Computed values

the reaction CH3CH* → CH3* + CH* on Si-terminated hexagonal MoSi2(10-11)
functional: rev-vdW-DF2
remark: this method missed its lab check
energy barrier for the surface reaction from the adsorbed initial state: 1.78 eV

reaction RuCp2* → Ru(cyclo[CCHCHCHCH])(Cp)* + H* on Ru(0001) precovered with 1.3 (Cp) per nm², surface cell area 1.59 nm²
functional: r²SCAN+rVV10//rev-vdW-DF2
remark: the same calculation in rev-vdW-DF2 missed its lab check on clean surfaces' barriers; the top lies below the separated reactants or products
energy barrier for the surface reaction from the adsorbed initial state: -0.03 eV

elementary step SiClI* → SiI* + Cl* over the silicon-terminated (021) facet of C49-phase TiSi<sub>2</sub> (axis convention a < c < b)
functional: rev-vdW-DF2
remark: this method missed its lab check; the saddle has no imaginary mode on a rigid slab; the surface itself rearranges
energy barrier for the surface reaction from the adsorbed initial state: 0.21 eV

the reaction MoHCp2* → MoH(Cp)* + (Cp)* on Mo(321)
functional: optB88-vdW//rev-vdW-DF2
remark: the same calculation in rev-vdW-DF2 missed its lab check
energy barrier for the surface reaction from the adsorbed initial state: 0.19 eV

the reaction SiCl2F* → SiCl2* + F* on Ni/Si-terminated NiSi(111)
functional: r²SCAN+rVV10//rev-vdW-DF2
remark: the same calculation in rev-vdW-DF2 missed its lab check
energy barrier for the surface reaction from the adsorbed initial state: 0.66 eV

the reaction RuCl(CO)2* → Ru(CO)2* + Cl* on Al-terminated RuAl(100)
functional: rev-vdW-DF2
remark: this method missed its lab check
energy barrier for the surface reaction from the adsorbed initial state: 0.20 eV

elementary step CF<sub>3</sub>C(O)O* + * → CF<sub>3</sub>* + CO<sub>2</sub>* on Ir(211)
functional: RPBE//rev-vdW-DF2
energy barrier for the surface reaction from the adsorbed initial state: 2.35 eV

the reaction RhCl(CO)2* → RhCl(CO)* + CO* on Rh(111) precovered with 6.0 Cl per nm², 1.01 nm² cell
functional: r²SCAN+rVV10//rev-vdW-DF2
remark: the same calculation in rev-vdW-DF2 missed its lab check on clean surfaces' barriers; an adsorbed state may be short-lived; the slab's lower magnetic state isn't used
energy barrier for the surface reaction from the adsorbed initial state: 0.51 eV

the reaction AlH(N(CH3)2)2* → Al(N(CH3)2)2* + H* on Al-terminated γ-TiAl(110)
functional: optB88-vdW//rev-vdW-DF2
remark: the same calculation in rev-vdW-DF2 missed its lab check
energy barrier for the surface reaction from the adsorbed initial state: 0.30 eV
transition-state energy referenced to the vapour-phase reactant: -2.56 eV

fluorine transfer from adsorbed Al(N(CH<sub>3</sub>)<sub>2</sub>)F to the Al/Ni-terminated NiAl(110) surface leaving adsorbed Al(N(CH<sub>3</sub>)<sub>2</sub>)
functional: r²SCAN+rVV10//rev-vdW-DF2
remark: the same calculation in rev-vdW-DF2 missed its lab check; the top lies below the separated reactants or products
energy barrier for the surface reaction from the adsorbed initial state: 1.19 eV

CHNH* → CH* + NH* on N/Ti-terminated TiN(100)
functional: r²SCAN+rVV10//rev-vdW-DF2
remark: the same calculation in rev-vdW-DF2 missed its lab check
energy barrier for the surface reaction from the adsorbed initial state: 1.76 eV

reaction Ir(acac)* → Ir* + acac* on Al/Ir-terminated IrAl(110), acac: acetylacetonate
functional: optB88-vdW//rev-vdW-DF2
remark: the same calculation in rev-vdW-DF2 missed its lab check; the saddle is mainly another motion than the bond's breaking
energy barrier for the surface reaction from the adsorbed initial state: 1.03 eV

Al(CH<sub>3</sub>)I* → Al(CH<sub>3</sub>)* + I* on Al/Sc-terminated Al<sub>3</sub>Sc(111)
functional: RPBE//rev-vdW-DF2
energy barrier for the surface reaction from the adsorbed initial state: 0.07 eV

CH<sub>3</sub>CO* → CH<sub>3</sub>C* + O* on Co(0001)
functional: RPBE//rev-vdW-DF2
energy barrier for the surface reaction from the adsorbed initial state: 0.75 eV

dissociation of Al(CH<sub>3</sub>CH(CH<sub>2</sub>)CH<sub>3</sub>)3F* into Al(CH<sub>3</sub>CH(CH<sub>2</sub>)CH<sub>3</sub>)2F* and CH<sub>3</sub>CH(CH<sub>2</sub>)CH<sub>3</sub>* on Al-terminated Al<sub>3</sub>Ta(110)
functional: rev-vdW-DF2
remark: this method missed its lab check; the barrier may be too low, as DFT didn't follow the whole path
energy barrier for the surface reaction from the adsorbed initial state: 0.62 eV

surface reaction cyclo[C(CH<sub>3</sub>)(SiH)CHCHCHCH](ads) → cyclo[C(CH<sub>3</sub>)(Si)CHCHCHCH](ads) + H(ads) on PtSi(011) (Si termination, b < a < c setting)
functional: r²SCAN+rVV10//rev-vdW-DF2
remark: the same calculation in rev-vdW-DF2 missed its lab check
energy barrier for the surface reaction from the adsorbed initial state: 0.49 eV